Simulation summary

At the r2SCAN meta-GGA level, Cu4GaSn3Sr2 in P-4m2 shows a bare conduction-electron plasma energy E_p of 5.54 eV, a smallest principal value of unscreened ħω_p of 5.05 eV, a lowest bulk plasmon energy of 12.52 eV, a plasmonic quality factor −ε_1/ε_2 at 633 nm of 0.83, a solar-weighted absorptance of an optically thick sample of 35 % and a T_vis of a 10 nm film of 44 %.
At the r2SCAN meta-GGA level, MgPd8 in I4/mmm shows a bare conduction-electron plasma energy E_p of 5.54 eV, a smallest principal value of unscreened ħω_p of 5.46 eV, a lowest bulk plasmon energy of 7.45 eV, a plasmonic quality factor −ε_1/ε_2 at 633 nm of 0.74, a solar-weighted absorptance of an optically thick sample of 28 % and a T_vis of a 10 nm film of 24 %.
At the r2SCAN+rVV10 level, BaSb2Sn in I4/mcm shows a bare conduction-electron plasma energy E_p of 1.55 eV, a smallest principal value of unscreened ħω_p of 1.44 eV, a lowest bulk plasmon energy of 11.64 eV, an interband threshold energy E_ib of 0.79 eV, a solar-weighted absorptance of an optically thick sample of 58 % and a T_vis of a 10 nm film of 24 %.
According to r2SCAN meta-GGA, CaInRh2 in Fm-3m has a bare conduction-electron plasma energy E_p of 5.01 eV, a lowest bulk plasmon energy of 12.17 eV, a solar-weighted absorptance of an optically thick sample of 42 %, a T_vis of a 10 nm film of 27 % and an average interband ε₂ between 800 and 2500 nm of 27.